| formula | symmetry | case | functional | remark | result |
|---|---|---|---|---|---|
| Ti2FePtSb2 | I-42d | - | r2SCAN + spin-orbit coupling | The undoped crystal's own electrons and holes change the coefficient by 10 μV/K or more up to 10¹⁹ per cm³ at 900 K, and the second set's often at heavier doping and lower temperature too. Those values hang on the gap, and on giving electrons and holes the same relaxation time. HSE06 gives these bands a gap of 1.55 eV | ratio of electrical conductivity to relaxation time at 600 K without doping 0.00070 ×10¹⁸ per Ω m s; ratio of electrical conductivity to relaxation time at 900 K without doping 0.033 ×10¹⁸ per Ω m s |
| 6H-Ba4Ta2O9 | P6_3/m, #176 | Ta 4f7/2 core level | hybrid DFT (HSE06) | - | VBM-referenced binding energy (BE) 22.27 eV |
| In3GaP4 | P-43m | electrons | r2SCAN + spin-orbit coupling | - | maximum S²σ/τ at 300 K 1.9 ×10¹⁰ W/(m K² s); maximum S²σ/τ at 600 K 8.0 ×10¹⁰ W/(m K² s); maximum S²σ/τ at 900 K 22 ×10¹⁰ W/(m K² s) |
| Heusler Cu2ZrAl | Fm-3m, #225 | - | DFT (r2SCAN) | - | per-axis rms displacement of Cu atoms from equilibrium at 298 K 0.103 Å; per-axis rms displacement of Zr atoms from equilibrium at 298 K 0.078 Å; per-axis rms displacement of Al atoms from equilibrium at 298 K 0.078 Å |